First-principles data

Task: estimate the DFT-r2SCAN result for TaRe3C2 (P-6m2).
Answer: formation energy -0.14 eV/atom

Task: estimate the r2SCAN+rVV10 result for Al2 Ca4 Ge2 O12 (P1).
Answer: density 4.24 g cm⁻³, decomposition energy ΔE_d (compound minus competing phases) 117 meV per atom and atomisation energy per atom 5.66 eV/atom

Task: estimate the Boltzmann equation in r2SCAN result for As1 P1 Si1 Zn1 (I212121).
Answer: off-diagonal share of the lattice thermal conductivity at room temperature from r2SCAN Boltzmann transport 0.41 %, max/min LTC anisotropy at room temperature (DFT-r2SCAN + BTE) 1.08, minimum principal component of κ_ph(300 K) from the BTE at the r²SCAN level 19.06 W m-1 K-1, mean fractional phonon linewidth at room temperature from r²SCAN Boltzmann transport calculations 0.71 % and direction-averaged lattice contribution to the thermal conductivity at room temperature from Boltzmann transport theory at the r2SCAN level 19.93 W m-1 K-1

Task: estimate the HSE06 with spin-orbit coupling where it matters, at 300 K result for MgAs2Br2 (R-3m).
Answer: density of states effective mass for electrons m_de with the HSE06 hybrid functional 2.27 m₀

Task: estimate the DFT-r2SCAN result for CaLa2Ta2N6 (I4/mmm).
Answer: density 7.79 g cm⁻³, decomposition energy ΔE_d (compound minus competing phases) 14 meV per atom and atomisation energy per atom 6.50 eV/atom

Task: estimate the DFT-r2SCAN result for In1 Se4 Zr2 (P2/m).
Answer: electrical resistivity of a square nanowire 8 nm wide at room temperature (r2SCAN, with any SOC correction) 94.9 micro-ohm cm, Drude relaxation time at room temperature (r2SCAN, with any spin-orbit correction) 6.0 fs, ρ_ph(77 K) from Ziman's resistivity formula 22.32 micro-ohm cm, plasma frequency ω_p (r²SCAN, with any spin-orbit correction) 2.71 eV, d ln ρ_e-ph/dT at room temperature (r2SCAN, SOC-corrected where applicable) 0.347 % per K and resistivity along the most resistive direction divided by that along the least resistive (r²SCAN, any spin-orbit correction included) 4.72

Task: estimate the DFT-PBEsol result for Ge4 Si3 Ti9 (I-42m).
Answer: density 5.57 g cm⁻³, decomposition energy ΔE_d (compound minus competing phases) 60 meV per atom and DOS at the Fermi level 0.45 per eV per atom

Task: estimate the HSE06+D3 result for trifluorophosphine (Cm).
Answer: formation energy -2.43 eV/atom

Q: What does r2SCAN+rVV10 give for Pb2Bi7Se (R3m)?
A: The imaginary part of the interband dielectric function averaged over 800–2500 nm is 63.2, the volume-normalized absorption cross-section of a small spherical particle in water, averaged over λ = 700–1350 nm is 2.3 μm² per μm³ and the volume-normalized absorption cross-section of a small spherical particle in water, averaged over λ = 400–700 nm is 10.8 μm² per μm³.

Experimentally, ThS2 (Pnma) has a formation enthalpy of -626.3 kJ/mol (298 K).
Task: estimate the vdW-DF3-opt2 result for thorium(IV) sulfide (P4/nmm).
Answer: formation energy -2.04 eV/atom

Q: What does r2SCAN, from the optical spectrum give for SmAl2C2 (P63/mmc)?
A: The ω_p,intra is 1.58 eV.

Q: What does DFT-HSE06 give for Cd1 In2 P4 Sn1 (I-4)?
A: The calculated energy band gap is 1.18 eV.

Q: What does r2SCAN+U give for Cr1 F6 Pd1 (P-1)?
A: The modulus of rigidity (G) is 33 GPa and the Young's modulus is 81 GPa.

Q: What does DFT-r2SCAN give for zinc silicate phase III?
A: The modulus of rigidity (G) is 38 GPa and the Young's modulus is 100 GPa.

Q: What does r2SCAN+rVV10 give for GeBr4 (P21/c)?
A: The magnetic moment is 0.00 μB/atom.

Task: estimate the r2SCAN, at 0 K, by one route result for Bi1 F4 Rb1 (Pnma).
Answer: spontaneous polarisation 0 μC/cm2

Task: estimate the derived from displacements and Berry phases for the dielectric response (r2SCAN+U) result for iron(III) tantalate (P21/c).
Answer: average polar-mode frequency ⟨ω⟩ 120 cm⁻¹

Q: What does r2SCAN+U give for Al1 H2 Mo1 O4 (P21)?
A: The modulus of rigidity (G) is 99 GPa and the Young's modulus is 245 GPa.

Task: estimate the DFT-r2SCAN result for the (112) face of Mg2 Si2 Y1 (P4/mmm).
Answer: workfunction 3.80 eV

Q: What does rev-vdW-DF2 give for r-boron monosulfide (R-3m)?
A: The density is 2.60 g cm⁻³.

Task: estimate the the Boltzmann equation for a metal (r2SCAN, scaled by Ziman's formula, with PBEsol's spin-orbit correction) result for Hf1 Sb1 Zr1 (Pnma).
Answer: electrical resistivity due to phonon scattering at 77 K in the Ziman approximation, using r2SCAN with any correction for spin-orbit interaction 11.62 micro-ohm cm

Task: estimate the DFT-r2SCAN result for Sr3Ti2Si(BO3)6 (P-1).
Answer: formation energy -3.00 eV/atom

Task: estimate the DFT-r2SCAN result for MnSi3P5 (P1).
Answer: magnetic moment 0.00 μB/atom

Task: estimate the r2SCAN+rVV10 result for Ag7 Al5 Ca1 (Imm2).
Answer: magnetic moment 0.00 μB/atom

Measurements on PoO2 (cubic, Fm-3m) find a formation enthalpy of -252 kJ/mol (298.15 K).
Task: estimate the DFT-r2SCAN result for PoO2 (Pbca).
Answer: formation energy -1.09 eV/atom

Task: estimate the DFT-r2SCAN result for Mg7 O8 Zn1 (Fm-3m) (temperature: 300).
Answer: κ_ph ∥ c (300 K, BTE, r2SCAN) 21.31 W m-1 K-1

Task: estimate the DFT-r2SCAN result for Cd1 Sb2 Zn1 (Pca21).
Answer: density 6.52 g cm⁻³, decomposition energy ΔE_d (compound minus competing phases) 3 meV per atom and atomisation energy per atom 2.00 eV/atom

Task: estimate the r2SCAN+rVV10 result for Ag1 Cd1 Cu1 Si1 Te4 (I-4).
Answer: V/N 29.2 Å^3/atom

Q: What does DFT-r2SCAN give for Au4 Hf1 Lu1 (P4/mmm)?
A: The formation energy is -0.77 eV/atom.

Q: What does r2SCAN+rVV10 give for Hf5IrBi2 (I4/mcm)?
A: The density is 14.53 g cm⁻³, the decomposition energy ΔE_d (compound minus competing phases) is 41 meV per atom, the atomisation energy per atom is 6.22 eV/atom and the DOS at the Fermi level is 0.92 per eV per atom.

Q: What does DFT-r2SCAN give for As2 Bi8 Si44 W23 (Pmmm)?
A: The formation energy is -0.25 eV/atom.

Q: What does r2SCAN+U give for La1 O6 Sb1 Ti1 (P6322)?
A: The density is 5.46 g cm⁻³ and the decomposition energy ΔE_d (compound minus competing phases) is 7 meV per atom.